DFT results

BiCu2S3 [P21/c] by PBEsol => shortest S–X distance (X in the first shell) 2.122 Å, longest S–neighbour distance in the first coordination sphere 2.282 Å
Mo3S5Se3Ta [Pm] by PBE+D3(BJ) => shortest S–X distance (X in the first shell) 2.405 Å, longest S–neighbour distance in the first coordination sphere 2.438 Å
Sb4S2TeSeI4 [Pm] by PBE+D3(BJ) => shortest S–X distance (X in the first shell) 2.498 Å, longest S–neighbour distance in the first coordination sphere 2.709 Å
Be3S4Se2Zn3 [Cm] by PBE => shortest S–X distance (X in the first shell) 2.091 Å, longest S–neighbour distance in the first coordination sphere 2.376 Å
PtS4Zr [P2/m] by PBE+D3(BJ) => shortest S–X distance (X in the first shell) 2.422 Å, longest S–neighbour distance in the first coordination sphere 2.555 Å
Li2GeS3 [Cc] by PBE => shortest S–X distance (X in the first shell) 2.184 Å, longest S–neighbour distance in the first coordination sphere 2.619 Å
Cd6SSe2Te3 [Cm] by PBE => shortest S–X distance (X in the first shell) 2.594 Å, longest S–neighbour distance in the first coordination sphere 2.654 Å
BeSTeZn [Cm] by r2SCAN => shortest S–X distance (X in the first shell) 2.123 Å, longest S–neighbour distance in the first coordination sphere 2.374 Å